Relaxed structures from a DFT study of Ni(iPr-amd)2 adsorbed on Ni/Si-terminated NiSi(111) precovered with 3.9 CH3 per nm²

They can include metastable forms and reference structures, such as a clean host or a free molecule. Learned potentials proposed many of the starting structures, and made any amorphous part.

A slab (C22H52N4Ni57Si64), relaxed in rev-vdW-DF2 with the first 68 atoms held:
199
Lattice="12.7812 0 0 -2.3901 12.0786 0 0 0 27.5" pbc="T T F"
Si 12.391 1.375 6
Si 5.402 4.395 6
Si 11.195 7.415 6
Si 4.207 10.434 6
Ni 7.761 0.351 6.214
Ni 0.773 3.371 6.214
Ni 6.566 6.391 6.214
Ni -0.422 9.41 6.214
Si 2.795 2.331 6.349
Si 8.588 5.351 6.349
Si 1.6 8.37 6.349
Si 7.393 11.39 6.349
Si 8.068 2.721 6.425
Si 1.08 5.741 6.425
Si 6.873 8.76 6.425
Si -0.115 11.78 6.425
Ni 10.09 1.681 6.56
Ni 3.102 4.701 6.56
Ni 8.895 7.721 6.56
Ni 1.907 10.74 6.56
Si 5.46 0.657 6.774
Si 11.253 3.677 6.774
Si 4.265 6.697 6.774
Si 10.058 9.716 6.774
Ni 4.741 2.824 7.511
Ni 10.534 5.844 7.511
Ni 3.546 8.863 7.511
Ni 9.339 11.883 7.511
Ni 1.213 1.257 7.78
Ni 7.007 4.277 7.78
Ni 0.018 7.296 7.78
Ni 5.811 10.316 7.78
Si 7.483 0.404 8.517
Si 0.494 3.424 8.517
Si 6.288 6.443 8.517
Si -0.701 9.463 8.517
Ni 8.646 2.4 8.731
Ni 1.658 5.42 8.731
Ni 7.451 8.439 8.731
Ni 0.463 11.459 8.731
Si 10.668 1.36 8.866
Si 3.16 1.75 8.942
Si 3.68 4.379 8.866
Si 8.953 4.77 8.942
Si 9.473 7.399 8.866
Si 1.965 7.789 8.942
Si 2.485 10.419 8.866
Si 7.758 10.809 8.942
Ni 5.182 0.71 9.077
Ni 10.975 3.73 9.077
Ni 3.987 6.749 9.077
Ni 9.78 9.769 9.077
Si 6.345 2.706 9.291
Si -0.643 5.725 9.291
Si 5.15 8.745 9.291
Si -1.838 11.765 9.291
Ni -0.167 1.853 10.028
Ni 5.627 4.873 10.028
Ni -1.362 7.892 10.028
Ni 4.432 10.912 10.028
Ni 9.087 0.286 10.296
Ni 2.099 3.305 10.296
Ni 7.892 6.325 10.296
Ni 0.903 9.345 10.296
Si 8.368 2.453 11.033
Si 1.38 5.472 11.033
Si 7.173 8.492 11.033
Si 0.185 11.512 11.033
Ni 3.705 1.451 11.245
Ni 8.355 10.5 11.187
Ni 9.55 4.453 11.283
Ni 2.55 7.506 11.287
Si 5.727 0.382 11.427
Si 11.042 0.789 11.415
Si 4.565 6.426 11.408
Si 2.852 9.861 11.392
Ni 6.053 2.737 11.533
Si 11.612 3.431 11.461
Si 4.026 3.814 11.46
Si 9.851 6.804 11.451
Si 10.338 9.405 11.454
Ni -2.136 11.762 11.508
Ni -0.903 5.759 11.571
Ni 4.902 8.799 11.63
Si 7.242 4.733 11.727
Si 6.079 10.766 11.725
Si 1.397 1.762 11.83
Si 0.252 7.747 11.756
Ni 6.53 6.942 12.6
Ni 7.632 0.842 12.673
Ni -0.548 9.916 12.684
Ni 9.908 2.265 12.814
Ni 0.666 4.003 12.798
Ni 8.756 8.321 12.849
Ni 1.741 11.382 12.808
Ni 2.941 5.336 12.884
Si 8.035 10.404 13.518
Ni 11.57 0.376 13.592
Si 3.439 1.402 13.612
Ni 4.594 3.449 13.643
Ni 3.225 9.415 13.561
Si 9.198 4.334 13.658
Ni 10.337 6.367 13.689
Si 2.12 7.362 13.673
Si -1.437 11.699 13.719
Si 6.622 2.478 13.813
Ni 5.621 10.558 13.845
Si 11.802 2.689 13.909
Ni 6.879 4.682 13.885
Si 4.924 5.844 13.867
Ni -0.174 7.544 13.926
Ni 1.158 1.805 14.087
Si 5.094 8.273 14.073
Si 10.634 8.71 14.123
Si 3.621 11.716 14.105
Si 9.31 0.472 14.23
Si 8.147 6.611 14.282
Si 1.07 9.621 14.3
Si 2.494 3.712 14.532
Si -0.695 5.436 14.7
Ni 0.226 3.515 15.573
C 5.704 9.169 15.706
H 5.715 10.303 15.693
C 10.276 9.362 15.906
C 5.749 0.1 15.963
H 12.204 0.306 16.044
H 3.542 6.372 15.961
H 0.615 11.315 16.033
H 4.687 0.289 16.149
C 9.139 0.785 16.086
H 6.694 8.869 16.061
H 9.192 9.422 16.075
C 0.798 10.231 16.09
H 10.69 10.361 16.083
H 6.295 1.009 16.244
H 5.875 4.672 16.161
C 7.827 6.701 16.158
H 9.651 1.729 16.312
H 8.093 0.868 16.397
N 2.915 3.758 16.387
H 6.753 6.762 16.372
H -0.019 7.749 16.479
H 4.93 8.947 16.461
N -0.563 5.122 16.584
H 8.205 5.765 16.588
H 8.339 7.544 16.643
H 10.716 8.676 16.645
H -0.068 9.771 16.573
H 3.69 11.352 16.615
H 1.404 5.685 16.66
H 1.687 10.05 16.709
H 7.221 12.054 16.661
H 5.53 3.078 16.8
N 1.184 2.3 16.881
C 5.394 4.148 16.995
C 3.79 6.079 16.992
C 12.124 0.66 17.079
H 11.43 1.505 17.098
C 2.414 2.693 17.108
H 8.196 3.324 17.107
C 3.929 4.559 17.158
H 4.747 6.558 17.248
C 0.54 5.848 17.316
H 10.412 6.872 17.342
C 11.095 4.843 17.443
C 0.37 7.358 17.429
H 1.399 0.306 17.553
C 0.665 1.131 17.638
N 10.792 3.621 17.641
H 1.354 7.824 17.592
H 3.03 6.504 17.656
H 9.338 11.919 17.698
H 4.352 2.002 17.76
H 5.924 4.413 17.921
C 3.317 2.002 18.108
C 10.445 6.054 18.068
C 8.338 3.449 18.19
H 3.67 4.364 18.209
H 3.012 0.961 18.262
H -0.283 7.675 18.253
H 9.427 5.838 18.398
H 8.029 4.468 18.46
H 9.891 2.058 18.584
C 9.781 3.158 18.601
H 0.959 4.128 18.592
H 7.657 2.753 18.705
C 0.839 5.213 18.675
H 11.014 6.4 18.943
C 0.443 1.476 19.119
H 3.296 2.5 19.09
H 1.763 5.645 19.089
H -0.33 2.252 19.186
H 0.042 5.414 19.406
H 0.082 0.582 19.65
H 1.34 1.835 19.636
C 10.051 3.59 20.05
H 9.825 4.652 20.221
H 11.098 3.411 20.333
H 9.414 3.001 20.728

A slab (C22H52N4Ni57Si64), relaxed in rev-vdW-DF2 with the first 68 atoms held:
199
Lattice="12.7812 0 0 -2.3901 12.0786 0 0 0 27.5" pbc="T T F"
Si 12.391 1.375 6
Si 5.402 4.395 6
Si 11.195 7.415 6
Si 4.207 10.434 6
Ni 7.761 0.351 6.214
Ni 0.773 3.371 6.214
Ni 6.566 6.391 6.214
Ni -0.422 9.41 6.214
Si 2.795 2.331 6.349
Si 8.588 5.351 6.349
Si 1.6 8.37 6.349
Si 7.393 11.39 6.349
Si 8.068 2.721 6.425
Si 1.08 5.741 6.425
Si 6.873 8.76 6.425
Si -0.115 11.78 6.425
Ni 10.09 1.681 6.56
Ni 3.102 4.701 6.56
Ni 8.895 7.721 6.56
Ni 1.907 10.74 6.56
Si 5.46 0.657 6.774
Si 11.253 3.677 6.774
Si 4.265 6.697 6.774
Si 10.058 9.716 6.774
Ni 4.741 2.824 7.511
Ni 10.534 5.844 7.511
Ni 3.546 8.863 7.511
Ni 9.339 11.883 7.511
Ni 1.213 1.257 7.78
Ni 7.007 4.277 7.78
Ni 0.018 7.296 7.78
Ni 5.811 10.316 7.78
Si 7.483 0.404 8.517
Si 0.494 3.424 8.517
Si 6.288 6.443 8.517
Si -0.701 9.463 8.517
Ni 8.646 2.4 8.731
Ni 1.658 5.42 8.731
Ni 7.451 8.439 8.731
Ni 0.463 11.459 8.731
Si 10.668 1.36 8.866
Si 3.16 1.75 8.942
Si 3.68 4.379 8.866
Si 8.953 4.77 8.942
Si 9.473 7.399 8.866
Si 1.965 7.789 8.942
Si 2.485 10.419 8.866
Si 7.758 10.809 8.942
Ni 5.182 0.71 9.077
Ni 10.975 3.73 9.077
Ni 3.987 6.749 9.077
Ni 9.78 9.769 9.077
Si 6.345 2.706 9.291
Si -0.643 5.725 9.291
Si 5.15 8.745 9.291
Si -1.838 11.765 9.291
Ni -0.167 1.853 10.028
Ni 5.627 4.873 10.028
Ni -1.362 7.892 10.028
Ni 4.432 10.912 10.028
Ni 9.087 0.286 10.296
Ni 2.099 3.305 10.296
Ni 7.892 6.325 10.296
Ni 0.903 9.345 10.296
Si 8.368 2.453 11.033
Si 1.38 5.472 11.033
Si 7.173 8.492 11.033
Si 0.185 11.512 11.033
Ni 3.725 1.441 11.25
Ni 8.333 10.502 11.233
Ni 9.511 4.473 11.277
Ni 2.538 7.492 11.25
Si 11.536 3.389 11.427
Si 4.567 6.418 11.419
Si 9.825 6.843 11.441
Si 10.352 9.434 11.447
Si 2.841 9.864 11.441
Si 5.746 0.37 11.452
Si 11.025 0.787 11.475
Ni 6.047 2.726 11.54
Si 4.038 3.804 11.465
Ni -2.129 11.793 11.54
Ni -0.931 5.76 11.574
Ni 4.871 8.785 11.572
Si 1.434 1.717 11.761
Si 7.214 4.742 11.769
Si 0.248 7.757 11.754
Si 6.051 10.777 11.75
Ni 0.704 3.918 12.586
Ni 6.5 6.948 12.607
Ni 7.639 0.881 12.714
Ni -0.545 9.937 12.715
Ni 9.918 2.339 12.85
Ni 2.947 5.367 12.819
Ni 8.764 8.397 12.842
Ni 1.764 11.41 12.85
Si 3.377 1.394 13.631
Ni 10.296 6.453 13.629
Si 2.171 7.41 13.634
Ni 3.32 9.474 13.622
Si 7.984 10.441 13.617
Ni 11.538 0.44 13.672
Ni 4.548 3.468 13.673
Si 9.139 4.403 13.659
Si 6.603 2.54 13.822
Si -1.583 11.588 13.834
Ni 1.045 1.712 13.931
Ni 6.831 4.742 13.948
Si -0.552 5.364 13.941
Ni -0.156 7.607 13.908
Ni 5.646 10.64 13.9
Si 11.856 2.835 13.986
Si 4.858 5.861 13.983
Si 5.257 8.402 13.951
Si 10.63 8.748 14.181
Si 3.649 11.771 14.176
Si 9.315 0.559 14.313
Si 2.326 3.651 14.284
Si 8.115 6.7 14.313
Si 1.131 9.638 14.297
C 5.787 0.207 16.019
C 10.317 9.236 16.018
C 2.063 4.006 16.123
H 9.332 9.708 16.148
H 4.767 0.587 16.181
C 9.215 0.934 16.181
C 7.791 6.969 16.174
C 0.961 9.967 16.164
H 6.495 0.986 16.331
H 0.584 10.989 16.328
H 8.635 1.855 16.351
H 0.991 4.022 16.374
H 2.503 4.977 16.389
H 7.681 8.04 16.404
H -1.706 9.933 16.395
H 6.868 6.45 16.476
H 10.236 1.094 16.559
H 10.35 8.317 16.625
H 0.269 9.255 16.628
H 1.943 9.867 16.649
H 8.754 0.109 16.743
H 2.55 3.228 16.728
H 3.559 11.399 16.653
H 8.627 6.559 16.761
H 2.59 7.418 16.818
H 0.704 1.314 16.985
H 5.092 3.452 17.02
H 11.505 4.787 16.962
H 4.051 6.448 17.107
H 4.104 8.211 17.327
C 3.476 7.315 17.465
H 12.377 0.074 17.615
H 11.723 3.163 17.641
H 10.133 3.963 17.741
C 0.543 0.604 17.81
C 11.221 4.129 17.798
H -0.419 7.334 17.765
H -1.04 11.936 17.775
C 5.495 3.89 17.945
H 6.595 3.893 17.868
H 5.156 4.933 17.996
H 4.041 0.365 18.349
C 0.073 7.431 18.747
H 0.724 8.309 18.712
C 3.073 7.148 18.935
H 5.393 2.061 19.015
H -0.395 1.993 19.106
C 11.605 4.767 19.141
N 2.156 6.033 19.146
C 0.833 6.172 19.059
C 0.479 1.333 19.158
C 5.044 3.098 19.173
H 11.122 5.761 19.157
H 2.538 8.07 19.235
C 3.512 0.549 19.296
C 2.904 1.925 19.317
N 3.591 3.063 19.279
Ni 1.943 4.092 19.269
N 0.258 4.986 19.264
N 1.605 2.23 19.392
H 0.361 11.852 19.419
H -0.714 7.616 19.495
H 4.947 6.228 19.556
C 4.292 7.057 19.849
H 4.88 7.985 19.785
H 4.245 0.443 20.11
H 9.653 11.939 20.192
C 0.22 0.385 20.338
H 9.976 3.849 20.255
H 6.774 3.643 20.385
C 11.06 4.013 20.358
H -1.387 11.699 20.445
H 11.545 3.037 20.488
C 5.678 3.592 20.478
H 5.303 4.587 20.747
H 3.985 6.905 20.893
H 0.168 0.951 21.279
H 5.432 2.91 21.305
H 11.24 4.594 21.274

A slab (C22H52N4Ni57Si64, net moment 0.2 μB), relaxed in rev-vdW-DF2 with the first 68 atoms held:
199
Lattice="12.7812 0 0 -2.3901 12.0786 0 0 0 27.5" pbc="T T F"
Si 12.391 1.375 6
Si 5.402 4.395 6
Si 11.195 7.415 6
Si 4.207 10.434 6
Ni 7.761 0.351 6.214
Ni 0.773 3.371 6.214
Ni 6.566 6.391 6.214
Ni -0.422 9.41 6.214
Si 2.795 2.331 6.349
Si 8.588 5.351 6.349
Si 1.6 8.37 6.349
Si 7.393 11.39 6.349
Si 8.068 2.721 6.425
Si 1.08 5.741 6.425
Si 6.873 8.76 6.425
Si -0.115 11.78 6.425
Ni 10.09 1.681 6.56
Ni 3.102 4.701 6.56
Ni 8.895 7.721 6.56
Ni 1.907 10.74 6.56
Si 5.46 0.657 6.774
Si 11.253 3.677 6.774
Si 4.265 6.697 6.774
Si 10.058 9.716 6.774
Ni 4.741 2.824 7.511
Ni 10.534 5.844 7.511
Ni 3.546 8.863 7.511
Ni 9.339 11.883 7.511
Ni 1.213 1.257 7.78
Ni 7.007 4.277 7.78
Ni 0.018 7.296 7.78
Ni 5.811 10.316 7.78
Si 7.483 0.404 8.517
Si 0.494 3.424 8.517
Si 6.288 6.443 8.517
Si -0.701 9.463 8.517
Ni 8.646 2.4 8.731
Ni 1.658 5.42 8.731
Ni 7.451 8.439 8.731
Ni 0.463 11.459 8.731
Si 10.668 1.36 8.866
Si 3.16 1.75 8.942
Si 3.68 4.379 8.866
Si 8.953 4.77 8.942
Si 9.473 7.399 8.866
Si 1.965 7.789 8.942
Si 2.485 10.419 8.866
Si 7.758 10.809 8.942
Ni 5.182 0.71 9.077
Ni 10.975 3.73 9.077
Ni 3.987 6.749 9.077
Ni 9.78 9.769 9.077
Si 6.345 2.706 9.291
Si -0.643 5.725 9.291
Si 5.15 8.745 9.291
Si -1.838 11.765 9.291
Ni -0.167 1.853 10.028
Ni 5.627 4.873 10.028
Ni -1.362 7.892 10.028
Ni 4.432 10.912 10.028
Ni 9.087 0.286 10.296
Ni 2.099 3.305 10.296
Ni 7.892 6.325 10.296
Ni 0.903 9.345 10.296
Si 8.368 2.453 11.033
Si 1.38 5.472 11.033
Si 7.173 8.492 11.033
Si 0.185 11.512 11.033
Ni 8.333 10.501 11.234
Ni 3.725 1.44 11.25
Ni 9.512 4.473 11.277
Ni 2.538 7.491 11.251
Si 11.536 3.389 11.427
Si 4.567 6.418 11.419
Si 9.825 6.843 11.44
Si 10.352 9.434 11.447
Si 2.841 9.863 11.441
Si 5.745 0.369 11.453
Si 11.026 0.787 11.475
Ni 6.047 2.725 11.54
Si 4.038 3.803 11.465
Ni -2.129 11.792 11.54
Ni -0.931 5.759 11.574
Ni 4.872 8.784 11.572
Si 1.434 1.717 11.761
Si 7.214 4.741 11.769
Si 0.248 7.756 11.752
Si 6.051 10.776 11.75
Ni 0.704 3.916 12.586
Ni 6.499 6.947 12.608
Ni 7.638 0.879 12.714
Ni -0.545 9.936 12.716
Ni 9.918 2.337 12.85
Ni 2.947 5.364 12.819
Ni 8.763 8.395 12.843
Ni 1.763 11.407 12.852
Si 3.377 1.392 13.632
Ni 10.295 6.45 13.628
Si 2.172 7.405 13.636
Ni 3.32 9.471 13.621
Si 7.985 10.44 13.618
Ni 11.538 0.439 13.673
Ni 4.546 3.466 13.673
Si 9.138 4.401 13.659
Si 6.601 2.537 13.823
Si -1.583 11.587 13.834
Ni 1.045 1.711 13.932
Ni 6.83 4.739 13.948
Si -0.554 5.36 13.943
Ni -0.157 7.602 13.906
Ni 5.646 10.638 13.9
Si 11.855 2.833 13.988
Si 4.857 5.859 13.983
Si 5.257 8.401 13.952
Si 10.63 8.745 14.18
Si 3.648 11.767 14.176
Si 9.314 0.558 14.313
Si 2.326 3.65 14.286
Si 8.115 6.698 14.313
Si 1.132 9.631 14.296
C 5.787 0.197 16.02
C 10.324 9.228 16.02
C 2.062 4.002 16.126
H 4.766 0.571 16.186
C 9.213 0.934 16.18
C 7.793 6.963 16.175
H 9.338 9.696 16.155
C 0.962 9.937 16.167
H 6.492 0.979 16.333
H 0.561 10.948 16.346
H 8.626 1.851 16.35
H 0.991 4.055 16.37
H 2.537 4.955 16.403
H 7.685 8.033 16.408
H -1.699 9.927 16.393
H 6.87 6.444 16.478
H 10.234 1.103 16.558
H 10.364 8.308 16.624
H 0.29 9.203 16.627
H 1.948 9.855 16.646
H 8.759 0.106 16.744
H 2.517 3.203 16.73
H 3.566 11.387 16.651
H 8.631 6.551 16.759
H 2.667 7.438 16.897
H 0.679 1.289 17.013
H 5.033 3.381 16.989
H 11.469 4.768 17.018
H 4.108 6.428 17.145
H 4.197 8.181 17.432
C 3.551 7.293 17.537
H 12.335 0.063 17.64
H 11.691 3.144 17.696
C 0.509 0.576 17.835
H 6.57 3.781 17.794
H 10.113 3.961 17.847
H -1.086 11.895 17.793
C 5.474 3.793 17.909
C 11.205 4.116 17.866
H -0.443 7.328 17.917
H 5.151 4.839 17.994
H 3.954 0.262 18.316
H 0.82 8.266 18.736
C 0.146 7.412 18.845
H 5.373 1.941 18.939
C 3.146 7.076 19.001
H 12.38 1.972 19.144
C 5.053 2.98 19.134
C 0.891 6.129 19.094
C 0.462 1.297 19.188
C 11.642 4.754 19.193
H 11.178 5.757 19.219
N 2.212 5.966 19.161
C 3.479 0.461 19.288
C 2.896 1.847 19.332
N 3.604 2.973 19.297
Ni 1.972 4.028 19.284
N 0.301 4.946 19.264
H 2.626 7.992 19.338
N 1.604 2.174 19.425
H 0.323 11.778 19.456
H 4.999 6.093 19.585
H -0.556 7.627 19.665
C 4.364 6.925 19.909
H 4.971 7.842 19.878
H 4.252 0.347 20.063
H 9.615 11.917 20.215
H 6.841 3.455 20.289
C 0.191 0.344 20.362
C 5.748 3.431 20.424
H 10.033 3.876 20.369
C 11.123 4.016 20.432
H 11.591 3.03 20.548
H -1.429 11.645 20.46
H 5.412 4.43 20.727
H 4.055 6.741 20.947
H 5.516 2.738 21.246
H 0.152 0.904 21.307
H 11.349 4.595 21.338

A slab (C22H52N4Ni57Si64), relaxed in rev-vdW-DF2 with the first 68 atoms held:
199
Lattice="12.7812 0 0 -2.3901 12.0786 0 0 0 27.5" pbc="T T F"
Si 12.391 1.375 6
Si 5.402 4.395 6
Si 11.195 7.415 6
Si 4.207 10.434 6
Ni 7.761 0.351 6.214
Ni 0.773 3.371 6.214
Ni 6.566 6.391 6.214
Ni -0.422 9.41 6.214
Si 2.795 2.331 6.349
Si 8.588 5.351 6.349
Si 1.6 8.37 6.349
Si 7.393 11.39 6.349
Si 8.068 2.721 6.425
Si 1.08 5.741 6.425
Si 6.873 8.76 6.425
Si -0.115 11.78 6.425
Ni 10.09 1.681 6.56
Ni 3.102 4.701 6.56
Ni 8.895 7.721 6.56
Ni 1.907 10.74 6.56
Si 5.46 0.657 6.774
Si 11.253 3.677 6.774
Si 4.265 6.697 6.774
Si 10.058 9.716 6.774
Ni 4.741 2.824 7.511
Ni 10.534 5.844 7.511
Ni 3.546 8.863 7.511
Ni 9.339 11.883 7.511
Ni 1.213 1.257 7.78
Ni 7.007 4.277 7.78
Ni 0.018 7.296 7.78
Ni 5.811 10.316 7.78
Si 7.483 0.404 8.517
Si 0.494 3.424 8.517
Si 6.288 6.443 8.517
Si -0.701 9.463 8.517
Ni 8.646 2.4 8.731
Ni 1.658 5.42 8.731
Ni 7.451 8.439 8.731
Ni 0.463 11.459 8.731
Si 10.668 1.36 8.866
Si 3.16 1.75 8.942
Si 3.68 4.379 8.866
Si 8.953 4.77 8.942
Si 9.473 7.399 8.866
Si 1.965 7.789 8.942
Si 2.485 10.419 8.866
Si 7.758 10.809 8.942
Ni 5.182 0.71 9.077
Ni 10.975 3.73 9.077
Ni 3.987 6.749 9.077
Ni 9.78 9.769 9.077
Si 6.345 2.706 9.291
Si -0.643 5.725 9.291
Si 5.15 8.745 9.291
Si -1.838 11.765 9.291
Ni -0.167 1.853 10.028
Ni 5.627 4.873 10.028
Ni -1.362 7.892 10.028
Ni 4.432 10.912 10.028
Ni 9.087 0.286 10.296
Ni 2.099 3.305 10.296
Ni 7.892 6.325 10.296
Ni 0.903 9.345 10.296
Si 8.368 2.453 11.033
Si 1.38 5.472 11.033
Si 7.173 8.492 11.033
Si 0.185 11.512 11.033
Ni 2.569 7.476 11.185
Ni 3.738 1.427 11.283
Ni 9.546 4.47 11.274
Ni 8.294 10.504 11.275
Si 11.025 0.785 11.434
Si 11.576 3.396 11.441
Si 4.046 3.802 11.405
Si 9.837 6.827 11.403
Si 5.753 0.333 11.518
Si 4.572 6.406 11.454
Ni 4.847 8.768 11.532
Si 10.317 9.425 11.456
Si 2.837 9.868 11.495
Ni -2.136 11.765 11.513
Ni 6.063 2.709 11.559
Ni -0.894 5.749 11.567
Si 7.24 4.733 11.725
Si 0.293 7.736 11.675
Si 1.413 1.727 11.753
Si 5.987 10.805 11.862
Ni 7.704 0.923 12.591
Ni 0.69 3.976 12.703
Ni 6.439 6.953 12.73
Ni -0.535 9.893 12.671
Ni 9.937 2.289 12.833
Ni 2.961 5.32 12.811
Ni 8.725 8.351 12.849
Ni 1.779 11.366 13
Si 2.215 7.343 13.519
Ni 11.571 0.381 13.598
Si 3.374 1.363 13.63
Ni 4.53 3.414 13.581
Si 9.151 4.324 13.626
Ni 10.291 6.371 13.557
Si 7.928 10.432 13.64
Ni 3.368 9.449 13.685
Ni -0.184 7.461 13.751
Si 5.501 8.701 13.785
Si -1.527 11.576 13.754
Ni 1.05 1.701 13.921
Si 6.488 2.409 13.877
Si 11.849 2.806 13.941
Ni 6.817 4.64 13.866
Si 4.816 5.735 14.101
Si 10.652 8.649 14.084
Ni 5.562 10.902 14.121
Si 1.117 9.409 14.24
Si 2.371 3.613 14.295
Si -0.696 5.251 14.322
Si 8.143 6.557 14.28
Si 9.427 0.616 14.434
Si 3.327 11.532 14.786
Ni 7.309 1.024 15.344
C 4.478 6.33 15.892
H 3.798 7.193 15.927
C 10.447 9.127 15.937
H 0.021 11.833 15.918
N 9.986 0.957 16.145
H 6.275 4.299 16.135
C 0.887 9.063 16.102
H 9.417 9.449 16.134
H 4.285 1.424 16.196
C 2.248 3.778 16.195
C -0.401 5.515 16.216
C 8.168 6.731 16.174
H -1.656 9.937 16.229
H -0.068 0.669 16.348
H 0.191 8.228 16.259
H 0.459 6.169 16.418
H 5.416 6.61 16.381
H 8.361 11.148 16.363
H 2.115 4.819 16.51
H 4.038 5.5 16.458
H 9.112 6.287 16.528
H 8.15 7.782 16.479
H 1.87 8.765 16.495
N 2.733 11.661 16.548
H 1.407 3.187 16.585
H 3.179 3.394 16.637
H 11.476 6.011 16.603
H 10.662 8.249 16.566
N 8.161 2.245 16.718
H 7.335 6.211 16.661
H 6.037 8.555 16.684
H 0.514 9.919 16.666
C 9.447 2.028 16.818
H -0.255 4.578 16.765
C 2.658 0.245 16.867
C 4.133 0.628 16.949
H 2.059 1.164 16.92
H 5.582 2.868 16.876
H 11.367 2.9 17.038
C 8.358 12.065 16.978
C 6.214 3.739 17.08
C 12.203 0.343 17.264
C 7.595 3.334 17.548
H 8.234 4.229 17.451
N 4.441 10.374 17.47
C 3.227 10.804 17.542
C 10.412 2.908 17.573
H 10.057 3.945 17.631
H 10.327 11.526 17.645
H -0.058 11.688 17.703
H 5.724 4.376 17.831
C 6.156 8.691 17.767
H 7.022 9.345 17.923
H 12.302 1.126 18.03
H 6.552 11.523 18.046
H 6.375 7.72 18.234
C 4.404 1.24 18.331
C 7.599 11.769 18.269
H 3.984 2.255 18.376
H 4.121 8.484 18.357
C 4.885 9.292 18.353
H 5.477 1.303 18.539
H 1.242 10.597 18.468
H 10.595 2.561 18.6
C 2.29 10.371 18.66
H 2.376 9.284 18.802
H 8.07 10.925 18.796
H 10.012 0.548 18.96
C 7.605 2.909 19.027
H 3.927 0.664 19.134
H 7.186 1.901 19.148
H 8.621 2.893 19.442
H 7.008 3.611 19.629
H 2.579 10.847 19.606
C 5.134 9.708 19.815
H 5.735 10.627 19.86
H 5.694 8.913 20.331
H 4.21 9.878 20.38
